First-principles data

* a-In-Zn-O (cation ratio In:Zn = 2:1), In atom (neighbours O at 2.06, 2.12, 2.14 and 2.38 Å; nearest metal Zn at 2.93 Å; 1.84 Å from the defect) with the most spin in its sphere at an O vacancy (charge +1; the missing O was bonded to 3 In; nearest metals In at 1.8 Å, In at 2.3 Å, In at 3.4 Å, In at 3.6 Å and In at 3.7 Å): HSE06 on r2SCAN geometries (remark: not checked against measurements; a learned potential made the glass; it may ionize in a larger cell; this method's Ga and In couplings were 30 to 70% too small in two measured radicals; the isotropic part lacks core polarization; this form is never the stable one in HSE06) ¹¹⁵In isotropic hyperfine coupling constant 3843 MHz, ¹¹⁵In HFCC (smallest-magnitude principal component) 3760 MHz, second-strongest principal hyperfine coupling to the indium-115 nucleus 3766 MHz, A_max(¹¹⁵In) (hyperfine principal value of largest magnitude) 4003 MHz
* (Ca, Mo) co-doped monoclinic ZrO2 (P21/c) with 3.12% Ca and 3.12% Mo on the cation sites, fully relaxed, single Zr30CaMoO64 SQS: r2SCAN+rVV10 (remark: not checked against measurements) minimum pseudocubic lattice parameter 5.128 Å, second-longest pseudocubic lattice parameter 5.235 Å, length of the longest pseudocubic cell edge 5.281 Å
* the reaction chain-C6* → 2 CCC* on Si-terminated tetragonal WSi2(112), chain-C6: a chain of bare carbon atoms: optB88-vdW//rev-vdW-DF2 (remark: not checked against measurements; the surface itself rearranges) reaction energy with each species adsorbed separately 0.52 eV
* the Ti vacancy on Si-terminated C54 TiSi2(111), ideal cut, with a the shortest axis and c the longest: r2SCAN meta-GGA (remark: not checked against measurements; uses lower magnetic states in which it wasn't relaxed; another, rearranged cut of this plane is lower) E_form^eff (T = 300 °C, vs. bulk crystal at exact stoichiometry) 1.12 eV
* reaction [Sc(H2O)7]³⁺ + HPO4²⁻ ⇌ [Sc(HPO4)(H2O)5]⁺ + 2 H2O in aqueous solution, ligand, in any protonation state: phosphate: ωB97M-V/SMD//B3LYP-D4 with no outer waters (remark: this method missed its lab check; the method's mean absolute error on like measurements is 8.1 log units) log10 of the stability constant at 25 °C 22.9, standard reaction Gibbs energy at 25 °C -130.9 kJ mol⁻¹
* gas-phase dissociation Ag(MeCp)⁺ (rearranged) → Ag⁺ + MeCp: ωB97M-V//ωB97X-D3(BJ) (remark: not checked against measurements) energy of dissociation at 0 K 1.91 eV
* gaseous cyclo[C(CH3)(SiH3)CHCHCHCH], partial pressure 10 Pa in 100 Pa of N2: unimolecular rate theory on CCSD(T)//PBE0-D3(BJ) (remark: the same calculation in ωB97M-V missed its lab check on main-group rates; faster routes may be missing) log10 of the upper limit to the total single-step unimolecular decomposition rate in s⁻¹ at 100 °C -19.6, log10 of the upper limit to the total single-step unimolecular decomposition rate in s⁻¹ at 200 °C -11.4, log10 of the upper limit to the total single-step unimolecular decomposition rate in s⁻¹ at 300 °C -6.1, log10 of the upper limit to the total single-step unimolecular decomposition rate in s⁻¹ at 400 °C -2.3, temperature for an upper-limit total one-step unimolecular decomposition rate of 0.01 s⁻¹ 410 °C
* aqueous species VO2(H3SiO4)(OH)⁻, tetrahedral, singlet, ligand bound by 1 O, protonated at O ×3; ligand, in any protonation state: silicate: ωB97M-V/SMD//B3LYP-D4 with no outer waters V–O(ligand) Wiberg bond index 0.68, lowest vanadium–oxido Wiberg bond order 1.65, WBI_max(V=O) 1.72, V-OH bond order (Wiberg) 0.80